thermal ALD of CuAl2 on Al-terminated θ-CuAl2(001) from Cu(P(CH3)3)Cp, then Al(C2H5)3 (doses: 10 Pa for 2 s then 100 Pa for 10 s, with 5 s purges) was studied in a mean-field microkinetic model on optB88-vdW//rev-vdW-DF2 (worse than guessing on published processes) (remark: this model missed its lab check; the precursor already loosens a ligand as it lands; the model has no sink for the precursor's carbon, so any that stays limits growth; saturation is unsure, as dense layers rebuild the surface; self-limited growth, off the film's composition, with solid C favoured), where its net Al growth per cycle at 200 °C equals 0.055 atoms/nm².
Within a mean-field microkinetic model on RPBE//rev-vdW-DF2 (worse than guessing on published processes), thermal ALD of RuAl on Al/Ru-terminated RuAl(110) from Ru(CO)5, then Al(CH3)3 (doses: 10 Pa for 2 s then 100 Pa for 10 s, with 5 s purges) (remark: this model missed its lab check; growth from the precursor alone may be false; the model has no sink for the precursor's carbon, so any that stays limits growth; saturation is unsure, as dense layers rebuild the surface; no growth of RuAl, with solid C favoured; that may be false, as this functional puts deposition too far uphill) is found to have a net Al growth per cycle at 400 °C of 0.00 atoms/nm² and a net Ru growth per cycle at 400 °C of 0.00 atoms/nm².
thermal ALD of NiAl on Al-terminated NiAl(100) using NiCl2, Al(CH3)2Cl and H2 in sequence (doses: 10 Pa for 2 s then 100 Pa for 10 s then 100 Pa for 10 s, with 5 s purges) was studied in a mean-field microkinetic model on RPBE//rev-vdW-DF2 (worse than guessing on published processes) (remark: this model missed its lab check; growth may be false or begin too cold, as the functionals may put it too far downhill; growth from the precursor alone may be false; saturation is unsure, as dense layers rebuild the surface; self-limited growth, with solid C favoured; the amount may depend on the film's assumed reach), where its net Al growth per cycle at 300 °C equals 18 atoms/nm² and its net Ni growth per cycle at 300 °C equals 15 atoms/nm².
Within a mean-field microkinetic model on RPBE//rev-vdW-DF2 (worse than guessing on published processes), thermal ALD of Al3Ti on Al-terminated Al3Ti(110) using Ti(CH3)Cl3, AlCl3 and H2 in sequence (doses: 10 Pa for 2 s then 100 Pa for 10 s then 100 Pa for 10 s, with 5 s purges) (remark: this model missed its lab check; growth from the precursor alone may be false; the model has no sink for the precursor's carbon, so any that stays limits growth; saturation is unsure, as dense layers rebuild the surface; etching, with solid C favoured; that may be false, as this functional puts deposition too far uphill; the amount may depend on the film's assumed reach; etching may be this functional's error) is found to have a net Al growth per cycle at 400 °C of -11 atoms/nm² and a net Ti growth per cycle at 400 °C of -3.8 atoms/nm².
Within a mean-field microkinetic model on rev-vdW-DF2 (worse than guessing on published processes), thermal ALD of CuAl on Al/Cu-terminated η2-CuAl(001) (axes b < c < a) from Cu(P(CH3)3)(acac), then AlI3, then H2 (doses: 10 Pa for 2 s then 100 Pa for 10 s then 100 Pa for 10 s, with 5 s purges, acac: acetylacetonate) (remark: this model missed its lab check; growth from the precursor alone may be false; the model has no sink for the precursor's carbon, so any that stays limits growth; saturation is unsure, as dense layers rebuild the surface; no growth of CuAl, with solid Al2O3 favoured; that may be false, as this functional puts deposition too far uphill) is found to have a net Al growth per cycle at 100 °C of 0.00 atoms/nm², a net Cu growth per cycle at 100 °C of 0.00 atoms/nm², a net Al growth per cycle at 200 °C of -0.0058 atoms/nm² and a net Cu growth per cycle at 200 °C of 0.00 atoms/nm².
Within a mean-field microkinetic model on rev-vdW-DF2 (worse than guessing on published processes), thermal ALD of IrAl on Al/Ir-terminated IrAl(110) from IrCp(CO)2, then Al(C2H5)3 (doses: 10 Pa for 2 s then 100 Pa for 10 s, with 5 s purges) (remark: this model missed its lab check; the model has no sink for the precursor's carbon, so any that stays limits growth; no growth of IrAl; that may be false, as this functional puts deposition too far uphill) is found to have a net Al growth per cycle at 100 °C of 0.00 atoms/nm² and a net Ir growth per cycle at 100 °C of 0.014 atoms/nm².
Within a mean-field microkinetic model on rev-vdW-DF2 (worse than guessing on published processes), thermal (non-plasma) ALD of ZrAl3 on Al-terminated ZrAl3(110) with the D0₂₃ structure, using ZrI4, AlCl3 and H2 in sequence (doses: 10 Pa for 2 s then 100 Pa for 10 s then 100 Pa for 10 s, with 5 s purges) (remark: this model missed its lab check; no growth of ZrAl3, with solid ZrCl2 favoured; that may be false, as this functional puts deposition too far uphill) is found to have a net Al growth per cycle at 200 °C of 0.00 atoms/nm² and a net Zr growth per cycle at 200 °C of 0.00 atoms/nm².